DFT results

Si dangling bond (backed by two Si and one O) with added CH3 near the interface of HfO2/SiO2 on Si(001), 0.6 Å into the Si from interface 1, the upper (001) face of Si against SiO2 by HSE06 hybrid DFT (remark: one site in one model; shallow levels aren't counted; a lower structure may be missing) -> charge state stable for all Fermi levels in the Si band gap 0.00 e
interstitial O near the interface of SiO2 on Si(001) under 1.5% biaxial compression, 8.1 Å into the Si from interface 1, bonded to 2 Si at charge 0 by r2SCAN meta-GGA (remark: one site in one model; shallow levels aren't counted) -> charge state stable for all Fermi levels in the Si band gap 0.00 e
an O vacancy near the interface of HfO2 on Si(001), 6.6 Å into the amorphous HfO2 from interface 2, the lower (001) face of Si against HfO2, at a site bonded to 3 Hf by TASK (remark: one site in one model; shallow levels aren't counted; a lower structure may be missing) -> charge state stable for all Fermi levels in the Si band gap 2 e
an N vacancy near the interface of Si3N4 on Si(001), 1.6 Å into the amorphous Si3N4 from interface 2, at a site bonded to 3 Si by r2SCAN meta-GGA (remark: one site in one model; shallow levels aren't counted) -> charge state stable for all Fermi levels in the Si band gap 1 e
regular Si-Si bond with added 2 H near the interface of Si4O5N2 on Si(001), 1.0 Å into the Si from interface 1 by TASK (remark: one site in one model; shallow levels aren't counted) -> charge state stable for all Fermi levels in the Si band gap 0.00 e
triply Si-backbonded Si dangling-bond defect with additional F close to where Al2O3 meets the (001) face of silicon, 0.9 Å into the Si from interface 1, the upper (001) face of Si against Al2O3 by r2SCAN meta-GGA (remark: one site in one model; shallow levels aren't counted; a lower structure may be missing; the passivant also bonds to other atoms) -> charge state stable for all Fermi levels in the Si band gap 0.00 e
silicon dangling bond with two Si neighbors and one O neighbor, near the interface of a Hf0.5Zr0.5O2/SiO2 bilayer on Si(001), 0.5 Å into the Si from interface 4, the lower (001) face of Si against SiO2 by r2SCAN meta-GGA (remark: one site in one model; shallow levels aren't counted) -> charge state stable for all Fermi levels in the Si band gap 0.00 e